Simulation summary

a-SiO$_2$ (4.1 OH/nm²), reaction C6H4N3* + H* → benzotriazole at a full inhibitor layer of benzotriazole (bound by benzotriazole + OH* → C6H4N3* + H2O; 2.1 per nm²), 1.45 nm² supercell by rev-vdW-DF2//r2SCAN+rVV10 (remark: r2SCAN+rVV10 missed its lab check on layers' densities and losses; one patch of a glass that a learned potential made; the saddle covers only part of the step; the slab has a lower form) => reaction barrier 1.76 eV
Cl-terminated monoclinic HfO$_2$($\bar{1}$11) (2.3 terminal and 6.9 bridging Cl nm⁻²), reaction Cl* + MoOCl4 → MoOCl5* (bound by one of its O in the place of that Cl), 1.31 nm² supercell by ωB97M-V//r2SCAN+rVV10 (remark: r2SCAN+rVV10 missed its lab check on barriers; includes the strain of a crowded layer) => E$_{TS}$ − E$_{IS}$, with the adsorbed state as initial state (IS) 1.05 eV, apparent barrier (transition state vs. separated reactants) 0.34 eV